At the DFT-LDA level, GaAl4Sb5 [Imm2, No. 44] shows a computed E_gap of 0.92 eV. Measurements on Al0.8Ga0.2Sb (alloy, F-43m) find a band gap of 1.49 eV (300 K, cast ingot, p-type 8.6e17 to 2.8e18 cm-3, optical).
At the DFT (PBE) level, PtSiCSn [P3m1, No. 156] (under 12 GPa) shows a cell volume per atom of 15.3 Å^3/atom.
According to DFT (PBE), Ti3Co2NiSi3 [Amm2, No. 38] (under biaxial strain of +0.75% in the (001) plane) has a longest Ti–X distance (X = first-shell neighbor) of 3.144 Å and a strain component in the direction normal to (001) of -0.564 %.
According to DFT-LDA, BaPb3 [R-3m, No. 166] (under uniaxial strain of +2% in the [0001] direction, other dimensions fixed) has a mean nearest-neighbour distance of 3.348 Å, a shortest Ba–neighbor distance in the first coordination shell of 3.594 Å and a longest Ba–X distance (X = first-shell neighbor) of 3.659 Å.
At the PET-OMat-S+D3(BJ) (machine-learned potential) level, Al2NP [R3m, No. 160] (under biaxial strain of +2% in the (11-20) plane) shows a strain energy of 9.850 meV atom⁻¹ and an average in-plane normal stress (+ tensile, − compressive) of 5.061 GPa.
According to PET-OMat-S (machine-learned potential), Sc2Al2Sn [P4/mbm, No. 127] has a Voigt–Reuss–Hill shear modulus of 24.93 GPa, a VRH-averaged elastic modulus E of 66.96 GPa, an elastic stiffness c11 of 97.57 GPa, an elastic stiffness c12 of 91.78 GPa, an elastic stiffness c13 of 35.02 GPa and an elastic stiffness c33 of 124.3 GPa.
At the r2SCAN meta-GGA level, Hf2GeO6 [P-3m1] shows a cell volume per atom of 10.1 Å^3/atom.
According to PET-OMat-S (machine-learned potential), Y2Sc3InP6 [Cm, No. 8] has a cell volume per atom of 20.6 Å^3/atom.
According to r2SCAN meta-GGA, TiWNbC2 [R3m, No. 160] has a ΔH_f of -0.60 eV/atom.
At the rev-vdW-DF2 level, In5Ga3Se8 [P3m1, No. 156] shows a cell volume per atom of 28.0 Å^3/atom.
At the r2SCAN+SOC level, Ta2W3Ge2Si8 [Fmm2, No. 42] (under biaxial strain of +1% in the (001) plane) shows a computed E_gap of 0.00 eV.
At the DFT (PBEsol) level, TlLaTa2O7 [P4/mmm, No. 123] shows a ρ_calc of 8.184 g cm⁻³, a mean nearest-neighbour distance of 2.105 Å, a unit-cell parameter a of 3.863 Å, a unit cell dimension c of 11.11 Å and an average nearest-neighbor distance at the 8-coordinate Tl site of 3.111 Å.
At the PBEsol+D3(BJ) level, Bi2Sb2Se3STe2 [R3m, No. 160] (remark: doubtful: it includes the strain energy of another functional's geometry) shows a total-energy difference E − E(ordered Pm) of -0.683 meV atom⁻¹.
According to PET-MAD-S 1.6+D3(BJ) (machine-learned potential), BiSbTe3 [R3m] (+1.5% uniaxial strain along [11-20], other dimensions held) has a strain energy of 1.410 meV atom⁻¹ and a uniaxial stress σ (positive in tension) of 0.854 GPa.
According to DFT (PBEsol), CoPdGeSi [P4mm] has a density of states N(E) averaged over approximately E_F ± 0.2 eV of 0.591 states/eV per atom and a Fermi-surface average of v_F of 3.144 10⁵ m/s.
According to DFT (PBEsol), GeSi2O6 [C2, No. 5] has a cell volume per atom of 13.1 Å^3/atom.
At the HSE06+D3(BJ) level, Cu2InAlSe4 [I-4] shows a computed E_g^dir of 1.466 eV.
At the PET-OMat-S (machine-learned potential) level, NiZn4 [Im-3m] shows a ΔH_f of -0.06 eV/atom.
At the r2SCAN meta-GGA level, PtAu [P-6m2, No. 187] (under uniaxial strain of +0.5% in the [0001] direction) shows a cell volume per atom of 16.5 Å^3/atom.
At the r2SCAN meta-GGA level, Sc4AlN5 [R-3m] shows an average electron effective mass of 0.29 m_e.
At the DFT (PBE) level, Mg2AgSn2 [I41/amd, No. 141] (under biaxial strain of +1.5% in the (100) plane) shows a density of states N(E) averaged over approximately E_F ± 0.2 eV of 0.416 states/eV per atom.
According to DFT (PBE), Cu2InGaO4 [P-3m1, No. 164] (under biaxial strain of -2.4% in the (0001) plane) has a strain component in the direction normal to (0001) of 1.206 %.
According to HSE06 hybrid DFT, dysprosium niobate [I41/amd, No. 141] has a highest spin magnetic moment among all atomic sites of 4.911 μB.
According to AM05, ZrGa8 [I4/mmm, No. 139] (remark: doubtful: it includes the strain energy of another functional's geometry) has a ΔH_f of -0.11 eV/atom.